YScIn2N4 in P4mm; DFT-r2SCAN; lowest zone-center optical phonon frequency (negative if imaginary) 103.5 cm⁻¹